| Formula | Space group | Functional | Remark | Magnetization M [μB per atom] |
|---|---|---|---|---|
| cobalt nickel phosphide (CoNi2P) | P4_2/n, tetragonal | r2SCAN+rVV10 | the magnetic order is undecided | 0.0 |
| BaGe2O6V | C2/c, monoclinic | r2SCAN+U | - | 0.0 |
| N2NiSi | Pna2_1, orthorhombic | r²SCAN | - | 0.0 |
| scandium germanide (Sc2Ge) | P4/nmm, tetragonal | r²SCAN | the magnetic order is undecided | 0.0 |
| Mn2Co3Al | Cmmm | r²SCAN | - | 1.7 |
| silver copper platinum sulfide (AgCuPtS2) | P2_1/c, monoclinic | r2SCAN+rVV10 | - | 0.0 |
| potassium iron selenide (KFeSe2) | C2/c, monoclinic | r2SCAN+rVV10 | - | 0.0 |
| Sr10Ni5O19 | Immm | r2SCAN+U | the magnetic order is undecided | 0.1 |